Formula	Space group	Case	Functional	Remark	Result
HfTi₃N₂ (hafnium titanium nitride)	Amm2, no. 38	(013) surface	r²SCAN	-	surface energy 2.38 J/m2
ruarsite (RuAsS)	P2₁/c, no. 14	-	r2SCAN+rVV10	-	bulk modulus 171 GPa
PrPdSnH₂ (praseodymium palladium tin hydride)	P6₃/mmc, no. 194	-	HSE06	4f levels left out	computed band gap 0.00 eV
In2BiSe	P-3m1	-	r2SCAN+rVV10	-	energy of formation -0.25 eV/atom
SrCu3Ru4O12	Im-3	(100) surface	r²SCAN	-	adsorption energy of O by r2SCAN 1.163 eV; adsorption energy of OOH by r2SCAN 2.80 eV; adsorption energy of O less that of OOH by r2SCAN -1.64 eV
Zr₂Mo₃Ir intermetallic	P6₃/mmc, no. 194	-	r²SCAN	-	energy of formation -0.36 eV/atom
La₈Ir₂₄Ga₁₅Bi intermetallic	Cmm2, no. 35	(111) surface	r²SCAN	-	surface energy 1.57 J/m2
PtB (platinum boride)	R-3m, no. 166	-	r²SCAN	-	shear modulus 66 GPa; Young's modulus 180 GPa
B1 F8 Sb1	Cmcm, no. 63	(010) surface	r2SCAN+rVV10	-	semilocal electron affinity 5.42 eV; semilocal ionisation energy 10.90 eV
Bi₅Fe₂O₁₂ (bismuth iron oxide)	C2/m, no. 12	(10-1) surface	r²SCAN	-	surface energy 0.28 J/m2
Sc2RuAl3	P63/mmc	(11-20) surface	PBEsol	-	work function 3.93 eV
SbAs3Te6	P21/m	-	the study of doping limits (r2SCAN+rVV10, against HSE06's band edges)	-	n-type doping limit below the conduction-band bottom 0.25 eV; p-type doping limit above the valence-band top -0.06 eV
Zr₂CoP (zirconium cobalt phosphide)	P2₁/m, no. 11	(012) surface, slab: large	RPBE	-	adsorption energy of Cl by RPBE -2.11 eV
SrCu₂Sn₂ intermetallic	C2/m, no. 12	(20-1) surface	r²SCAN	-	surface energy 0.89 J/m2
Ba4 Na1 O12 Sb3	Im-3m, no. 229	-	r²SCAN	with most of the surface rearranged	elongation of the equilibrium shape 1; flatness of the equilibrium shape 1; share of the equilibrium shape on its main form of face 49 %; mean surface energy of the equilibrium shape 1.19 J/m²; formation energy of a 5 nm particle -2.240 eV per atom; sphericity of the equilibrium shape 0.98
Mg₂VN₃ (magnesium vanadium nitride)	Cc, no. 9	-	r²SCAN	-	net moment 0.00 μB/atom
TiP2S6	Fdd2	(111) surface	r2SCAN+rVV10	-	surface energy 0.25 J/m2
Sc₂TiRh₅B₂ (scandium titanium rhodium boride)	P4/mbm, no. 127	-	r²SCAN	-	bulk modulus 214 GPa
Al1 As1 O3	R-3, no. 148	-	HSE06	-	least vertical distance from the electrons' band to the next, near its edge, in HSE06, up to 5 eV 0.39 eV
Zr₅Sb₃ (zirconium antimonide)	Pnma, no. 62	-	r2SCAN+rVV10	-	energy of formation -0.80 eV/atom
KZr₄Te₈ (potassium zirconium telluride)	R-3m, no. 166	-	r2SCAN+rVV10	-	bulk modulus 18 GPa
As1 In3 S2	Immm, no. 71	-	r²SCAN	-	net moment 0.00 μB/atom
MgInGaTe₄ (magnesium indium gallium telluride)	I-4, no. 82	-	r2SCAN+rVV10	-	shear modulus 16 GPa; Young's modulus 42 GPa
CrNi₆Cu intermetallic	P4/mmm, no. 123	(112) surface	r²SCAN	-	surface energy 2.16 J/m2